First-principles data

When orthorhombic Ti2VGa3 (Immm) is calculated with DFT (r2SCAN), the site-averaged V spin moment (incl. induced contributions) is 0.67 μB.
When CsUOsO6 (Imma) is calculated with DFT (r2SCAN), the site-averaged Os spin moment (incl. induced contributions) is 2.26 μB.
When monoclinic MgTiI4 (P2/m) is calculated with r2SCAN+U+rVV10, the site-averaged Ti spin moment (incl. induced contributions) is 2 μB.
When Sr2CoSbO6 (P21/c) is calculated with DFT (r2SCAN), the site-averaged Co spin moment (incl. induced contributions) is 3.89 μB.
We ran DFT (r2SCAN) on triclinic Mn2FeAlO6 (P1) and found that its site-averaged Fe spin moment (incl. induced contributions) is 4.75 μB.
When monoclinic calcium copper selenite (C2/c) is calculated with r2SCAN+U, the site-averaged Cu spin moment (incl. induced contributions) is 1 μB.
We ran r2SCAN+U on monoclinic nickel tungstate (P2_1/c) and found that its site-averaged Ni spin moment (incl. induced contributions) is 2 μB.
We ran DFT (r2SCAN) on 4H-barium ruthenate and found that its site-averaged Ru spin moment (incl. induced contributions) is 1.65 μB.
When triclinic KNiH9C2O10 (P-1) is calculated with r2SCAN+U, the site-averaged Ni spin moment (incl. induced contributions) is 2 μB.
We ran DFT (r2SCAN) on hexagonal Zr2TiAl3 (P6_3/mmc) and found that its site-averaged Ti spin moment (incl. induced contributions) is 0.83 μB.
When RhPt3Cu2 (P4/mmm) is calculated with DFT (r2SCAN), the site-averaged Rh spin moment (incl. induced contributions) is 0.97 μB.
When monoclinic AcNiF6 (C2/m) is calculated with r2SCAN+U, the site-averaged Ni spin moment (incl. induced contributions) is 1 μB.
We ran r2SCAN+U on monoclinic CoMnSeO6 (C2/c) and found that its site-averaged Mn spin moment (incl. induced contributions) is 4 μB.
We ran r2SCAN+U on orthorhombic TaVO4 (Cmmm) and found that its site-averaged V spin moment (incl. induced contributions) is 2 μB.
We ran DFT (r2SCAN) on monoclinic CaRu(PO4)2 (C2/m) and found that its site-averaged Ru spin moment (incl. induced contributions) is 2 μB.
We ran DFT (r2SCAN) on cubic TmNi4Au (F-43m) and found that its site-averaged Ni spin moment (incl. induced contributions) is 0.33 μB.
We ran r2SCAN+U on monoclinic CaNiTi2O6 (C2/c) and found that its site-averaged Ni spin moment (incl. induced contributions) is 2 μB.
We ran DFT (r2SCAN) on tetragonal Ba3Cu2HgO6 (P4/mmm) and found that its site-averaged Cu spin moment (incl. induced contributions) is 0.58 μB.
When trigonal Ba2MnF6 (P-3m1) is calculated with r2SCAN+U, the site-averaged Mn spin moment (incl. induced contributions) is 5 μB.
We ran r2SCAN+U on Sr2BiNiO6 (I4/m) and found that its site-averaged Ni spin moment (incl. induced contributions) is 1 μB.
When tetragonal CsCa2Cr2H11 (I4/mmm) is calculated with DFT (r2SCAN), the site-averaged Cr spin moment (incl. induced contributions) is 3 μB.
When ZnScCrS4 (Imma) is calculated with DFT (r2SCAN), the site-averaged Cr spin moment (incl. induced contributions) is 3 μB.
When tetragonal K3NiO2 (P4_12_12) is calculated with DFT (r2SCAN), the site-averaged Ni spin moment (incl. induced contributions) is 1 μB.
We ran DFT (r2SCAN) on monoclinic MnAlPa2O8 (C2/m) and found that its site-averaged Mn spin moment (incl. induced contributions) is 4 μB.